DFT results

* amorphous In-Ga-Zn oxide (In:Ga:Zn = 1:3:6), O atom (bonded to 1 Ga and 3 Zn; 3.57 Å from the defect) at an O vacancy with one H 3.6 Å away (charge -1; as H on metal; the missing O was bonded to 4 Zn; the metals nearest to the vacant site are Zn at 1.6 Å, In at 1.6 Å, Zn at 1.9 Å, Zn at 3.3 Å and Zn at 3.5 Å): DFT-r2SCAN (remark: not checked against measurements; a learned potential made the glass; metals trap two of the electrons, and in HSE06 such forms are almost never as stable as charge +1; without the cell's charged background, about 0.2 eV higher per unit of positive charge; with the core hole its sign may differ) initial-state chemical shift of the O 1s binding energy from its mean in the defect-free film -0.43 eV, initial-state O 1s core-level binding energy shift relative to the same atom in the defect-free structure 0.07 eV
* amorphous indium-gallium oxide (1:5 In:Ga), O atom (bonded to 3 In and 1 Ga; 3.69 Å from the defect) at interstitial H (charge -1; as H on metal; nearest metals Ga at 1.6 Å, In at 2.0 Å, In at 3.3 Å, Ga at 3.4 Å and Ga at 3.5 Å): DFT-r2SCAN (remark: not checked against measurements; a learned potential made the glass; usually not the lowest form at this charge; without the cell's charged background, about 0.2 eV higher per unit of positive charge; with the core hole its sign may differ) initial-state chemical shift of the O 1s binding energy from its mean in the defect-free film 0.20 eV, initial-state O 1s core-level binding energy shift relative to the same atom in the defect-free structure 0.00 eV
* amorphous mixed oxide of indium, gallium and zinc in the atomic proportions 1:3:2, O atom (bonded to 2 Ga and 1 Zn; 2.60 Å from the defect) at an O vacancy with one H 2.5 Å away (charge -1; as H on metal; the missing O was bonded to 2 In, 1 Ga and 1 Zn; the metals nearest to the vacant site are In at 1.8 Å, In at 1.9 Å, Ga at 2.3 Å, Zn at 2.5 Å and Zn at 3.7 Å): DFT-r2SCAN (remark: not checked against measurements; a learned potential made the glass; metals trap two of the electrons, and in HSE06 such forms are almost never as stable as charge +1; without the cell's charged background, about 0.2 eV higher per unit of positive charge; with the core hole its sign may differ) initial-state chemical shift of the O 1s binding energy from its mean in the defect-free film -0.02 eV, initial-state O 1s core-level binding energy shift relative to the same atom in the defect-free structure 0.31 eV
* amorphous gallium-zinc oxide (2:1 Ga:Zn), O atom (neighbours Ga at 1.83 Å (which has 4 O), Ga at 1.85 Å (4 O), Zn at 1.97 Å (4 O)), defect-free, melt-quenched sample 5: DFT-r2SCAN (remark: not checked against measurements; a learned potential made the glass) initial-state chemical shift of the O 1s binding energy from its mean in the defect-free film 0.06 eV
* amorphous mixed oxide of indium, gallium and zinc in the atomic proportions 10:1:1, O atom (bonded to 3 In and 1 Zn; 3.52 Å from the defect) at interstitial H (charge -1; as a hydroxyl; nearest metals In at 2.4 Å, In at 2.5 Å, In at 2.7 Å, In at 2.9 Å and Ga at 3.2 Å): DFT-r2SCAN (remark: not checked against measurements; a learned potential made the glass; it may ionize in a larger cell; metals trap two of the electrons, and in HSE06 such forms are almost never as stable as charge +1; includes a lasting rearrangement of the glass; without the cell's charged background, about 0.2 eV higher per unit of positive charge; with the core hole its sign may differ) initial-state chemical shift of the O 1s binding energy from its mean in the defect-free film 0.65 eV, initial-state O 1s core-level binding energy shift relative to the same atom in the defect-free structure 0.22 eV
* amorphous In-Ga-Zn oxide (In:Ga:Zn = 3:2:1), O atom (bonded to 1 In and 2 Ga; 3.16 Å from the defect) at an O vacancy holding one H (charge +1; as H on metal; the missing O was bonded to 1 In, 1 Ga and 1 Zn; nearest metals Ga at 1.8 Å, Zn at 1.9 Å, In at 2.3 Å, Ga at 3.2 Å and Ga at 3.5 Å): DFT-r2SCAN (remark: not checked against measurements; a learned potential made the glass; without the cell's charged background, about 0.2 eV higher per unit of positive charge; with the core hole its sign may differ) initial-state chemical shift of the O 1s binding energy from its mean in the defect-free film 0.51 eV, initial-state O 1s core-level binding energy shift relative to the same atom in the defect-free structure 0.00 eV
* amorphous mixed oxide of indium, gallium and zinc in the atomic proportions 3:1:1, O atom (bonded to 2 In and 1 Ga; 3.44 Å from the defect) at interstitial H (charge +1; as a hydroxyl; nearest metals Zn at 2.4 Å, In at 2.6 Å, In at 2.7 Å, In at 2.8 Å and In at 3.4 Å): DFT-r2SCAN (remark: not checked against measurements; a learned potential made the glass; without the cell's charged background, about 0.2 eV higher per unit of positive charge; with the core hole its sign may differ) initial-state chemical shift of the O 1s binding energy from its mean in the defect-free film -0.18 eV, initial-state O 1s core-level binding energy shift relative to the same atom in the defect-free structure 0.00 eV
* amorphous indium-zinc oxide (5:1 In:Zn), O atom (bonded to 2 In and 1 Zn; 3.07 Å from the defect) at an O vacancy (charge 0; the missing O was bonded to 3 In; nearest metals In at 1.6 Å, In at 1.9 Å, In at 2.1 Å, In at 3.6 Å and In at 3.6 Å): DFT-r2SCAN (remark: not checked against measurements; a learned potential made the glass; with the core hole its sign may differ) initial-state chemical shift of the O 1s binding energy from its mean in the defect-free film -0.31 eV, initial-state O 1s core-level binding energy shift relative to the same atom in the defect-free structure 0.15 eV